Within r2SCAN+rVV10, magnesium-doped wurtzite ZnO (66.7% of cation sites) (Mg32Zn16O48 SQS (one configuration), (0001) film strained biaxially by -2%, homogeneous +P to -P or reverse switching through the layered hexagonal structure) (remark: not checked against measurements) is found to have a polarization reversal barrier of 270.7 meV per formula unit and a relative energy of the reversed state (initial state = 0, dopants not redistributed) of -0.2 meV per formula unit.

HfO2 (Pca2₁) ((011) epitaxial film, -3% biaxial strain, polarization reversal of 32 formula units along the lowest path found without constraints) was studied in DFT-PBEsol (remark: not checked against measurements; the path passes a structure below both polar states), where its polarization reversal barrier equals 16.6 meV per formula unit.

wurtzite Al0.67Sc0.33N with La on 16.7% of the cation sites ((0001) film at -1% biaxial strain, one quasi-random Al24Sc16La8N48 cell, uniform polarization reversal through the layered hexagonal structure) was studied in DFT-PBEsol (remark: not checked against measurements), where its polarization reversal barrier equals 257.4 meV per formula unit, its relative energy of the reversed state (initial state = 0, dopants not redistributed) equals 0.3 meV per formula unit and its ferroelectric polarization Ps along c, half of the total reversal 2P_s equals 99.8 μC/cm².

Within r2SCAN+rVV10, gallium-doped wurtzite Al0.67Sc0.33N (8.33% of cation sites) (Al28Sc16Ga4N48 SQS (one configuration), (0001) film strained biaxially by -2%, homogeneous +P to -P or reverse switching through the layered hexagonal structure) (remark: not checked against measurements) is found to have a polarization reversal barrier of 392.4 meV per formula unit and a relative energy of the reversed state (initial state = 0, dopants not redistributed) of 1.5 meV per formula unit.

orthorhombic Pca21 ZrO2 in which La takes 12.5% of the metal sites by filling one adjacent metal plane after another normal to the a axis and 3.12% of the O atoms are removed to balance the charge (stress-free Zr28La4O62 supercell, lowest-barrier unconstrained polarization reversal pathway found in 32 f.u.) was studied in HSE06 on r2SCAN+rVV10 geometries (remark: not checked against measurements; a more distorted form of the stress-free polar phase is lower), where its polarization reversal barrier equals 66.6 meV per formula unit.

Within DFT-r2SCAN, Hf0.25Zr0.75O2:Ce (Pca2₁, Ce on 3.12% of cation sites) (stress-free boundary conditions, one quasirandom Zr24Hf7CeO64 simulation cell, whole-cell polarization switching that swaps polar and spacer layers) (remark: not checked against measurements; another path to the same state is lower) is found to have a polarization reversal barrier of 70.8 meV per formula unit.

Within DFT-r2SCAN, yttrium-doped wurtzite AlN (16.7% of cation sites) ((0001) film under 0% biaxial strain, one quasirandom Al40Y8N48 supercell, lowest of the unconstrained polarization-reversal paths found, 48 f.u. reversed) (remark: not checked against measurements) is found to have a polarization reversal barrier of 56.4 meV per formula unit.

Within HSE06 on r2SCAN+rVV10 geometries, lanthanum-doped wurtzite Ga0.75Sc0.25N (2.08% of cation sites) (σ = 0, Ga35Sc12LaN48 SQS (one configuration), lowest path found for P reversal of 48 f.u., no constraint on the path) (remark: not checked against measurements) is found to have a polarization reversal barrier of 87.7 meV per formula unit.

Within DFT-PBEsol, polar orthorhombic (Pca21) Hf0.5Zr0.5O2 with Ta on 3.12% of the cation sites and N on 1.56% of the anion sites (σ = 0, Zr16Hf15TaO63N SQS (one configuration), lowest path found for P reversal of 32 f.u., no constraint on the path) (remark: not checked against measurements) is found to have a polarization reversal barrier of 54.7 meV per formula unit.

Within DFT-r2SCAN, wurtzite GaN with Lu on 16.7% of the cation sites ((0001) film at 0% biaxial strain, one quasi-random Ga40Lu8N48 cell, lowest unconstrained path found for polarization reversal in 48 formula units) (remark: not checked against measurements) is found to have a polarization reversal barrier of 96.3 meV per formula unit.

Within DFT (LDA), polar orthorhombic HfO2 (space group 29) with cation-site Ca at 3.12% and compensating O vacancies on 1.56% of the O sublattice ((001) film under -1% biaxial strain, one quasirandom Hf31CaO63 supercell, lowest of the unconstrained polarization-reversal paths found, 32 f.u. reversed) (remark: not checked against measurements; the path passes a structure below both polar states) is found to have a polarization reversal barrier of 33.3 meV per formula unit.

wurtzite GaN co-doped with Mg (4.17% of cation sites) and Ti (4.17% of cation sites) (σ = 0, Ga44Mg2Ti2N48 SQS (one configuration), lowest path found for P reversal of 48 f.u., no constraint on the path) was studied in DFT (LDA) (remark: not checked against measurements), where its polarization reversal barrier equals 112.5 meV per formula unit.

Within DFT-PBEsol, polar orthorhombic (space group No. 29) HfO2 with Sn on 3.12% of cation sites and uncompensated V_O on 1.56% of the O sublattice (stress-free boundary conditions, one quasirandom Hf31SnO63 simulation cell, whole-cell polarization switching that swaps polar and spacer layers) (remark: not checked against measurements; another path to the same state is lower) is found to have a polarization reversal barrier of 89.1 meV per formula unit.

Within DFT-r2SCAN, wurtzite AlN with Zn on 18.8% of the cation sites and compensating vacancies on 6.25% of the N sites (stress-free, one quasi-random Al39Zn9N45 cell, lowest unconstrained path found for polarization reversal in 48 formula units) (remark: not checked against measurements) is found to have a polarization reversal barrier of 72.3 meV per formula unit.

Within r2SCAN+rVV10, polar orthorhombic Hf0.5Zr0.5O2 (space group 29) with cation-site Gd at 6.25% and compensating O vacancies on 1.56% of the O sublattice (biaxially strained (0%) (001) film, single Hf15Zr15Gd2O63 SQS, coherent polarization reversal by exchange of the polar and nonpolar spacer layers) (remark: not checked against measurements) is found to have a polarization reversal barrier of 50.6 meV per formula unit, a relative energy of the reversed state (initial state = 0, dopants not redistributed) of 19.5 meV per formula unit and a ferroelectric polarization Ps along c, half of the total reversal 2P_s of 48.5 μC/cm².

Al–Sc co-doped polar o-phase HfO2 (Pca2_1) with Al on 6.25% and Sc on 6.25% of cation sites, compensated by vacancies on 3.12% of O sites (σ = 0, Hf28Al2Sc2O62 SQS (one configuration), lowest path found for P reversal of 32 f.u., no constraint on the path) was studied in r2SCAN+rVV10 (remark: not checked against measurements), where its polarization reversal barrier equals 15.3 meV per formula unit.

Within HSE06 on r2SCAN+rVV10 geometries, polar orthorhombic (Pca21) Hf0.5Zr0.5O2 with Yb on 6.25% of the cation sites and compensating vacancies on 1.56% of the O sites (stress-free, one quasi-random Hf15Zr15Yb2O63 cell, uniform polarization reversal through the tetragonal structure) (remark: not checked against measurements) is found to have a polarization reversal barrier of 44.0 meV per formula unit.

Within DFT-r2SCAN, indium-doped wurtzite AlN (33.3% of cation sites) (Al32In16N48 SQS (one configuration), (0001) film strained biaxially by -2%, homogeneous +P to -P or reverse switching through the layered hexagonal structure) (remark: not checked against measurements) is found to have a polarization reversal barrier of 640.7 meV per formula unit, a relative energy of the reversed state (initial state = 0, dopants not redistributed) of -0.2 meV per formula unit and a ferroelectric polarization Ps along c, half of the total reversal 2P_s of 134.4 μC/cm².

Within r2SCAN+rVV10, Hf0.5Zr0.5O2:Ce (Pca2₁, Ce on 6.25% of cation sites) ((001) thin film, in-plane biaxial strain 0%, one Hf15Zr15Ce2O64 quasirandom supercell, homogeneous ferroelectric switching with the path passing through the tetragonal polymorph) (remark: not checked against measurements) is found to have a polarization reversal barrier of 53.1 meV per formula unit, a relative energy of the reversed state (initial state = 0, dopants not redistributed) of 2.9 meV per formula unit and a ferroelectric polarization Ps along c, half of the total reversal 2P_s of 51.3 μC/cm².

boron-doped wurtzite Al0.67Sc0.33N (12.5% of cation sites) (zero stress, single Al26Sc16B6N48 SQS, homogeneous polarization switching via the nonpolar h-BN-like phase) was studied in HSE06 on r2SCAN+rVV10 geometries (remark: not checked against measurements), where its polarization reversal barrier equals 169.7 meV per formula unit.

Within DFT-r2SCAN, Lu- and Ta-codoped o-Hf0.5Zr0.5O2 (Pca2₁), Lu at 6.25% and Ta at 6.25% of the cation sublattice (zero stress, one Hf14Zr14Lu2Ta2O64 SQS supercell, coherent switching path through the t-phase) (remark: not checked against measurements) is found to have a polarization reversal barrier of 57.0 meV per formula unit, a relative energy of the reversed state (initial state = 0, dopants not redistributed) of -3.2 meV per formula unit and a ferroelectric polarization Ps along c, half of the total reversal 2P_s of 51.7 μC/cm².

Within DFT-r2SCAN, polar orthorhombic (Pca21) Hf0.5Zr0.5O2 with Ge on 6.25% of the cation sites ((111) film at 0% biaxial strain, one quasi-random Hf15Zr15Ge2O64 cell, uniform polarization reversal with the polar and spacer layers swapping roles) (remark: not checked against measurements; another path to the same state is lower) is found to have a polarization reversal barrier of 31.2 meV per formula unit.

Hf0.5Zr0.5O2:C (Pca2₁, C on 6.25% of cation sites) (σ = 0, Hf15Zr15C2O64 SQS (one configuration), lowest path found for P reversal of 32 f.u., no constraint on the path) was studied in HSE06 on r2SCAN+rVV10 geometries (remark: not checked against measurements), where its polarization reversal barrier equals 37.5 meV per formula unit.

Within DFT-r2SCAN, polar orthorhombic (Pca21) Hf0.5Zr0.5O2 with V on 6.25% of the cation sites and N on 3.12% of the anion sites (σ = 0, Hf15Zr15V2O62N2 SQS (one configuration), homogeneous P reversal through Pbcm, O anions traversing the metal planes) (remark: not checked against measurements) is found to have a polarization reversal barrier of 150.9 meV per formula unit, a relative energy of the reversed state (initial state = 0, dopants not redistributed) of 1.2 meV per formula unit and a ferroelectric polarization Ps along c, half of the total reversal 2P_s of 73.9 μC/cm².